Calculated properties

According to HSE06-D3(BJ)//r²SCAN+rVV10, the ligand transfer Cl* + Ga(CH3)3 → CH3* + GaCl(CH3)2, which hands CH3 to a top Hf atom (originally bonded to 4 O and 3 Cl) on surface-chlorinated monoclinic HfO2(-111) (Cl coverage: 9.2 atoms/nm²) (1.31 nm² cell) (remark: not checked against measurements; includes the strain of a crowded layer) has an adsorption energy before reaction (negative if bound) of -0.61 eV.
At the rev-vdW-DF2//r²SCAN+rVV10 level, the reaction Ge-O-H* + ZrCl4 → Ge-O-ZrCl3* + HCl (next cycle's ligand exchange; following O-H* + GeCl4 → O-GeCl3* + HCl and then O-GeCl3* + H2O → O-GeCl2(OH)* + HCl and then O-GeCl2(OH)* + H2O → O-GeCl(OH)2* + HCl and then O-GeCl(OH)2* + H2O → O-Ge(OH)3* + HCl; the grafted Ge is bonded to one O of the surface) on (101) face of α-cristobalite (SiO2) bearing 4.9 single silanols (≡Si–OH) per square nanometre (1.63 nm² cell) (remark: not checked against measurements) shows an adsorption energy before reaction (negative if bound) of -1.36 eV, a reaction energy (from the separated reactants to the separated products) of -0.20 eV, a reaction energy (from the separated reactants to the separated products, at the best site found) of -0.50 eV, a reaction energy (from the separated reactants to the adsorbed products, before desorption) of -0.65 eV and a desorption energy of the gaseous product of 0.45 eV.